{"formula": "Mg3H4O", "sg": "R-3m, rhombohedral", "xc": "r2SCAN+rVV10", "crystal density [g/cm³]": 1.87, "formation energy ΔE_cp relative to the most competing phases [meV per atom]": 64, "cohesion energy [eV per atom]": 3.11}
{"formula": "IrRh2", "sg": "P63/mmc, hexagonal", "xc": "r2SCAN", "crystal density [g/cm³]": 15.85, "formation energy ΔE_cp relative to the most competing phases [meV per atom]": 35, "cohesion energy [eV per atom]": 5.99, "density of states at the Fermi level [per eV per atom]": 1.10}
{"formula": "Hf3Al8N12", "sg": "P31m, trigonal", "xc": "r2SCAN", "crystal density [g/cm³]": 5.78, "cohesion energy [eV per atom]": 6.15}
{"formula": "Zr4Hf2CsAs4Te4", "sg": "P2/m, monoclinic", "xc": "r2SCAN", "crystal density [g/cm³]": 6.53, "formation energy ΔE_cp relative to the most competing phases [meV per atom]": 34, "cohesion energy [eV per atom]": 4.99, "density of states at the Fermi level [per eV per atom]": 0.31}
{"formula": "V2Ag2Te3", "sg": "P63/mmc, hexagonal", "xc": "r2SCAN", "crystal density [g/cm³]": 7.03, "formation energy ΔE_cp relative to the most competing phases [meV per atom]": 67, "cohesion energy [eV per atom]": 3.47}
{"formula": "Sn3InAs", "sg": "Pmn21, orthorhombic", "xc": "r2SCAN+rVV10", "crystal density [g/cm³]": 5.63, "formation energy ΔE_cp relative to the most competing phases [meV per atom]": 33, "cohesion energy [eV per atom]": 3.30, "density of states at the Fermi level [per eV per atom]": 0.01}
{"formula": "ZnCdAs4", "sg": "Pc, monoclinic", "xc": "r2SCAN", "crystal density [g/cm³]": 5.22, "formation energy ΔE_cp relative to the most competing phases [meV per atom]": 19, "cohesion energy [eV per atom]": 2.50}
{"formula": "ZrInY2N2", "sg": "P63/mmc, hexagonal", "xc": "PBEsol", "crystal density [g/cm³]": 6.62, "formation energy ΔE_cp relative to the most competing phases [meV per atom]": 53, "density of states at the Fermi level [per eV per atom]": 0.28}
{"formula": "Zn4Pt", "sg": "I4/m, tetragonal", "xc": "r2SCAN", "crystal density [g/cm³]": 10.86, "formation energy ΔE_cp relative to the most competing phases [meV per atom]": 24, "cohesion energy [eV per atom]": 2.66, "density of states at the Fermi level [per eV per atom]": 0.21}
{"formula": "AuTlO2", "sg": "Imma, orthorhombic", "xc": "r2SCAN", "crystal density [g/cm³]": 11.14, "formation energy ΔE_cp relative to the most competing phases [meV per atom]": 77, "cohesion energy [eV per atom]": 3.26, "density of states at the Fermi level [per eV per atom]": 0.07}
{"formula": "Ba2Ge3O8", "sg": "P-3", "xc": "r2SCAN", "crystal density [g/cm³]": 5.08, "formation energy ΔE_cp relative to the most competing phases [meV per atom]": 109, "cohesion energy [eV per atom]": 5.20}
{"formula": "Ta2Ca2O7", "sg": "Imma, orthorhombic", "xc": "r2SCAN", "crystal density [g/cm³]": 6.46, "formation energy ΔE_cp relative to the most competing phases [meV per atom]": 21, "cohesion energy [eV per atom]": 6.94}
{"formula": "SnP", "sg": "R-3m, rhombohedral", "xc": "r2SCAN", "crystal density [g/cm³]": 5.35, "cohesion energy [eV per atom]": 3.30, "density of states at the Fermi level [per eV per atom]": 0.422, "measured": "SnP (hexagonal): density 4.98 g/cm³ (298 K)"}
{"formula": "cubic WC", "xc": "r2SCAN", "crystal density [g/cm³]": 15.64, "cohesion energy [eV per atom]": 7.48, "density of states at the Fermi level [per eV per atom]": 0.498, "measured": "WC (P-6m2): density 15.7 g/cm³ (pore-free), cohesive energy 376 kcal/mol"}
{"formula": "Rh3CoZrSc3SbTe3", "sg": "Cm, monoclinic", "xc": "r2SCAN+rVV10", "crystal density [g/cm³]": 7.62, "formation energy ΔE_cp relative to the most competing phases [meV per atom]": 58, "cohesion energy [eV per atom]": 5.32}
{"formula": "RuY4S3", "sg": "Pm-3m, cubic", "xc": "r2SCAN", "crystal density [g/cm³]": 5.28, "formation energy ΔE_cp relative to the most competing phases [meV per atom]": 107, "density of states at the Fermi level [per eV per atom]": 0.64}
{"formula": "ζ-Ti4N3", "xc": "r2SCAN", "crystal density [g/cm³]": 5.16, "formation energy ΔE_cp relative to the most competing phases [meV per atom]": 21, "density of states at the Fermi level [per eV per atom]": 0.50}
{"formula": "CsTi4Ge2Si2Te4", "sg": "Cmm2", "xc": "r2SCAN", "crystal density [g/cm³]": 5.22, "formation energy ΔE_cp relative to the most competing phases [meV per atom]": 31, "cohesion energy [eV per atom]": 4.26, "density of states at the Fermi level [per eV per atom]": 0.34}
{"formula": "alpha-Al2SrO4", "xc": "r2SCAN", "crystal density [g/cm³]": 3.56, "formation energy ΔE_cp relative to the most competing phases [meV per atom]": -7, "cohesion energy [eV per atom]": 6.23}
{"formula": "ZrPd2S4", "sg": "I41/a, tetragonal", "xc": "r2SCAN", "crystal density [g/cm³]": 5.67, "formation energy ΔE_cp relative to the most competing phases [meV per atom]": 33, "cohesion energy [eV per atom]": 4.67}
{"formula": "PaC", "sg": "P63/mmc, hexagonal", "xc": "r2SCAN", "crystal density [g/cm³]": 12.53, "formation energy ΔE_cp relative to the most competing phases [meV per atom]": 50, "cohesion energy [eV per atom]": 7.52, "density of states at the Fermi level [per eV per atom]": 0.71}
{"formula": "Ga4In8Bi4O21", "sg": "Cm, monoclinic", "xc": "r2SCAN", "crystal density [g/cm³]": 7.58, "formation energy ΔE_cp relative to the most competing phases [meV per atom]": 85, "cohesion energy [eV per atom]": 4.35, "density of states at the Fermi level [per eV per atom]": 0.05}
{"formula": "MgSi4C4", "sg": "P-6m2, hexagonal", "xc": "r2SCAN", "crystal density [g/cm³]": 3.12, "cohesion energy [eV per atom]": 5.81}
{"formula": "Sc2Tb2Ge2H3", "sg": "I4/mmm, tetragonal", "xc": "r2SCAN", "crystal density [g/cm³]": 6.57, "formation energy ΔE_cp relative to the most competing phases [meV per atom]": 57, "density of states at the Fermi level [per eV per atom]": 0.35}
{"formula": "SnGeSbP", "sg": "P4mm", "xc": "rev-vdW-DF2", "crystal density [g/cm³]": 5.89, "formation energy ΔE_cp relative to the most competing phases [meV per atom]": 79, "density of states at the Fermi level [per eV per atom]": 0.41}
{"formula": "In4Tl", "sg": "I4/m, tetragonal", "xc": "r2SCAN+rVV10", "crystal density [g/cm³]": 8.36, "formation energy ΔE_cp relative to the most competing phases [meV per atom]": 22, "cohesion energy [eV per atom]": 2.57, "density of states at the Fermi level [per eV per atom]": 0.42}
{"formula": "LaPrNiN2", "sg": "Pnma", "xc": "r2SCAN", "crystal density [g/cm³]": 7.26, "formation energy ΔE_cp relative to the most competing phases [meV per atom]": 0, "density of states at the Fermi level [per eV per atom]": 0.19}
{"formula": "Rh4YCa", "sg": "F-43m, cubic", "xc": "r2SCAN", "crystal density [g/cm³]": 8.53, "formation energy ΔE_cp relative to the most competing phases [meV per atom]": -7, "cohesion energy [eV per atom]": 5.28, "density of states at the Fermi level [per eV per atom]": 0.66}
{"formula": "AlZn3", "sg": "R-3m, rhombohedral", "xc": "r2SCAN", "crystal density [g/cm³]": 6.27, "formation energy ΔE_cp relative to the most competing phases [meV per atom]": 24, "cohesion energy [eV per atom]": 1.98, "density of states at the Fermi level [per eV per atom]": 0.30}
{"formula": "TaZrN3", "sg": "R-3, rhombohedral", "xc": "r2SCAN", "crystal density [g/cm³]": 8.56, "formation energy ΔE_cp relative to the most competing phases [meV per atom]": 55, "cohesion energy [eV per atom]": 7.07}
{"formula": "In3O3N", "sg": "R3m, rhombohedral", "xc": "r2SCAN", "crystal density [g/cm³]": 6.87, "formation energy ΔE_cp relative to the most competing phases [meV per atom]": 75, "cohesion energy [eV per atom]": 4.20}
{"formula": "KRbSi6As6", "sg": "Cm, monoclinic", "xc": "r2SCAN+rVV10", "crystal density [g/cm³]": 3.39, "formation energy ΔE_cp relative to the most competing phases [meV per atom]": 24, "cohesion energy [eV per atom]": 3.81}